Computed values

PBEsol at r2SCAN's lattice predicts that H in an interstitial position in tetragonal rutile tin(IV) oxide (charge +1, Cs symmetry, local vibrational mode: the 3rd highest of 3, a bend or wag of H across its bond to O) has a harmonic wavenumber of 886 1/cm.

PBE0-D3(BJ)//ωB97X-D3(BJ) gives gaseous OsCl4 (name: osmium tetrachloride) (remark: not checked against measurements) a VDE (anion) of 4.16 eV.

PBEsol + Boltzmann transport with a constant mean free path gives Nb2AlC MAX phase (P63/mmc) (r2SCAN structure) (remark: the same calculation in r2SCAN missed its lab check; so anisotropic that a polycrystal's value can lie far from the mean) a 295 K Hall concentration (unsigned, from the mean Hall coefficient) of 3.55 ×10²² cm⁻³ and a ratio of Hall mobility to mean free path (in nm) at 295 K of 1.32 cm²/Vs.

r2SCAN+rVV10//rev-vdW-DF2 gives the reaction Mo(PhEt)2* → Mo(cyclo[C(CHCH3)CHCHCHCHCH])(PhEt)* + H* on Mo(321) (PhEt: ethylbenzene) (remark: this method puts whole depositions too far uphill; close to its periodic image, so may depend on the cell's size) a surface reaction energy ΔE, each adsorbate in its own cell of -0.94 eV.

optB88-vdW//r2SCAN+rVV10 gives the reaction O-H* + HfCp(NMe2)3 → O-Hf(C5H5)(NMe2)2* + HNMe2 (HfCp(NMe2)3 = (cyclopentadienyl)tris(dimethylamido)hafnium) at a full inhibitor layer of butanethiol (bound by BuSH + OH* → C4H9S* + H2O; 3.3 per nm²), less one molecule per cell, on amorphous HfO2 with 6.7 OH per 100 Å² of surface (A = 1.19 nm² per cell) (remark: not checked against measurements; one patch of a glass that a learned potential made; the separated products may be too high) an E(separated products) − E(separated reactants) of -1.54 eV.

DFT (LDA) predicts that the polar Pca2₁ phase of Hf0.5Zr0.5O2 with 6.25 cat.% Ge ((111) film under +2% biaxial strain, one quasirandom Hf15Zr15Ge2O64 supercell, lowest of the unconstrained polarization-reversal paths found, 32 f.u. reversed) (remark: not checked against measurements) has a ferroelectric switching energy barrier of 18.6 meV per formula unit.

r2SCAN+rVV10 predicts that the reaction [C2H5O]* + HfCl4 → Cl* + [C2H5O]HfCl3 at a full inhibitor layer of ethanol (bound by EtOH + OH* → C2H5O* + H2O; 4.7 per nm²), less one molecule per cell, on amorphous Ta2O5 with 4.7 OH per 100 Å² of surface (A = 1.27 nm² per cell) (remark: not checked against measurements; one patch of a glass that a learned potential made; the slab has a lower form) has a reaction energy with the products still adsorbed, referenced to the separated reactants of -1.47 eV and an E(separated products) − E(separated reactants) of 0.06 eV.

DFT-r2SCAN predicts that La_Cu at the (111) extrinsic stacking fault in Cu (copper) (Fm-3m, No. 225) (remark: not checked against measurements) has a ΔE_seg (site adjacent to the fault plane, nearest position, negative = segregation favored) of -0.138 eV.

DFT-r2SCAN predicts that an O atom (bonded to 2 In, 1 Ga and 1 Zn; 2.32 Å from the defect) at an O vacancy (charge +2; the missing O was bonded to 1 In, 1 Ga and 2 Zn; nearest metals Ga at 1.9 Å, In at 2.1 Å, Zn at 2.5 Å, Zn at 2.5 Å and In at 3.7 Å) in amorphous InGaZnO4 (cooled at 3 K/ps) (remark: such values missed their lab check; a learned potential made the glass; the sign means little, as η is near 1) has a nuclear quadrupole coupling constant C_Q of ¹⁷O of 3.07 MHz and an asymmetry ηQ of the quadrupole coupling tensor of 0.91.

r2SCAN+rVV10 gives the reaction Hf(NMe2)4 → Hf(NMe2)3* + NMe2* (Hf(NMe2)4 = tetrakis(dimethylamido)hafnium) at a full inhibitor layer of p-toluidine (bound by toluidine → C7H8N* + ½ H2; 2.0 per nm²) on W(110) (clean surface) (A = 1.48 nm² per cell) (remark: an unconfirmed saddle; the inhibitors move aside, over an unknown barrier) a reacting Hf-N distance at the transition state of 2.80 Å and a reacting N-W distance at the transition state of 2.36 Å.

ωB97M-V//ωB97X-D3(BJ) gives gaseous RuO2Cl2 (name: dichlorodioxoruthenium) (remark: not checked against measurements; unsure, as CCSD(T) disagrees) a vertical electron affinity of 3.21 eV and a VDE (anion) of 3.92 eV.

transition-state theory on r2SCAN+rVV10 gives the reaction PH3(g) → PH2* + H* (dissociative adsorption; PH2 goes to the Si atom and H to the C atom) at an atom of a step's edge and a top atom bonded to it (bare C and bare Si) on 4H-SiC(0001) with bilayer-height steps and H termination away from the reaction site (A = 2.62 nm² per surface cell) (remark: this method missed its lab check on barriers) a decadic logarithm of the rate per available site in 1/s, from the gas phase over the barrier, at 1 Torr and 1100 °C of 4.0, a decadic logarithm of the rate per available site in 1/s, from the gas phase over the barrier, at 1 Torr and 1350 °C of 3.9, a decadic logarithm of the rate per available site in 1/s, from the gas phase over the barrier, at 1 Torr and 1600 °C of 3.9, a lg(k/s⁻¹), adsorbed state → TS, at 1100 °C of 10.2, a lg(k/s⁻¹), adsorbed state → TS, at 1350 °C of 10.6 and a lg(k/s⁻¹), adsorbed state → TS, at 1600 °C of 10.8.

RPBE ΔSCF on r2SCAN+rVV10 geometries gives an N atom (bonded to 2 C and Ta, and to Ru of the surface; one of 2 alike) of intact adsorbed Ta(NMe2)5 on bare RuAl(110) (coverage 1.00 per nm²) (remark: not checked against measurements; at best metastable, as a reacted form is lower) a core-level N 1s binding-energy shift (relative to N bonded to 2 C and Ta in gaseous Ta(NMe2)5, 1.44, 1.45 and 2.03 Å from its heavy neighbours, after adding the adsorbate-free surface's work function) of 0.43 eV.

DFT-HSE06 gives interstitial Si in diamond cubic elemental silicon (charge -1, spin 1/2, about C2v symmetry, nucleus: Si with 4 Si at 2.29 to 2.46 Å, part of the defect and with the most spin, mean of 2 alike) (remark: probably depends on the cell's size; sensitive to the k-mesh; the isotropic part lacks core polarization) a weakest principal silicon-29 hyperfine coupling of 3.23 MHz, a middle principal silicon-29 HFC value by magnitude of 4.25 MHz and a largest-magnitude principal value of the ²⁹Si hyperfine tensor of -47.0 MHz.

harmonic transition-state theory on RPBE//rev-vdW-DF2 predicts that the reaction Ti(CH3CH(CH3)O)2* → Ti(CH3CH(CH3)O)(CH3C(CH3)O)* + H* on Al-terminated γ-TiAl(110) (remark: may include the slab's own magnetism; the barrier may be too low, as DFT didn't follow the whole path) has a log10(kf/s⁻¹) at 200 °C of 2.4, a log10(kf/s⁻¹) at 300 °C of 4.2, a log10(kf/s⁻¹) at 400 °C of 5.4 and a log10 of the reverse reaction rate per site in s⁻¹ at unit coverages and 300 °C of 8.8.

HSE06 on r2SCAN geometries predicts that InAs (F-43m) with Te on 3.12% of the As sites (5.6×10²⁰ cm⁻³) (periodic array of neutral dopants, at the undoped r2SCAN+rVV10 lattice, no spin-orbit coupling) (remark: this method missed its lab check) has a computed change in the gap between the host-like VBM and CBM on doping of 0.008 eV.